Crystal  Symmetry  System  Method  Remark  Result
orthorhombic barium nickel hafnium oxide (BaNi2HfO6)  Pmma, No. 51  -  r2SCAN+U  -  calculated band gap 0.00 eV
BaHf5Sn3  P4/mmm  -  DFT-r2SCAN  the magnetic order is undecided  net magnetic moment 0.07 μB/atom
orthorhombic AlGeMn2Nd2Si2  Amm2, No. 38  -  DFT-r2SCAN  -  bulk modulus 86 GPa
triclinic AsFeSiTe  P1, No. 1  -  DFT-r2SCAN  -  bulk modulus 24 GPa
rock salt SbSn  Fm-3m, No. 225  -  r2SCAN+rVV10  -  relative energy of the zinc-blende form 277 meV per atom
triclinic aluminum tungsten oxide (Al2W2O9)  P-1, No. 2  no spin  r2SCAN+rVV10  -  density 6.24 g/cm³; cohesive energy 6.42 eV/atom
orthorhombic calcium tin oxide (Ca3SnO4)  Amm2, No. 38  -  DFT-r2SCAN  -  formation energy -2.74 eV/atom
tetragonal V6ZnIn intermetallic  P4/mmm, No. 123  -  DFT-r2SCAN  -  density 6.80 g/cm³; energy above competing phases 39 meV/atom; cohesive energy 3.99 eV/atom; states at Fermi level 0.99 per eV per atom
trigonal MoO7SbY  P-3, No. 147  -  r2SCAN+rVV10  -  bulk modulus 55 GPa
rhombohedral lutetium indium phosphide (Lu2In3P5)  R3m, No. 160  -  r2SCAN+rVV10  -  volume 23.9 Å³/atom
SrCrCoPdP3  P4mm  -  DFT-r2SCAN  -  volume 18.4 Å³/atom
hexagonal cobalt palladium silicide (CoPdSi)  P-62m, No. 189  (10-10) facet  DFT-r2SCAN  -  surface energy 1.81 J/m2
rhombohedral Ca2Ge2O8  R3, No. 146  -  DFT-r2SCAN  -  formation energy -2.04 eV/atom
cubic MgAgIn3Bi4 intermetallic  P-43m, No. 215  (110) facet  r2SCAN+rVV10  -  surface energy 0.42 J/m2
Ti2VO6  Cc  -  r2SCAN+U  -  density 4.34 g/cm³; energy above competing phases 14 meV/atom
tetragonal titanium tin oxide (TiSnO4)  P-42_1m, No. 113  -  r2SCAN+rVV10  -  formation energy -2.63 eV/atom